When an As dangling bond (backed by two Ga and one Al) near the interface of Al2O3 on As-terminated GaAs(001) (1.0 Å into the GaAs from interface 2, the lower As-terminated (001) face of GaAs against Al2O3) is calculated with TASK (remark: one site in one model; the same calculation in HSE06 failed its lab check on Si and SiC), the (+1/-1) charge transition level above the VBM of GaAs is 0.89 eV.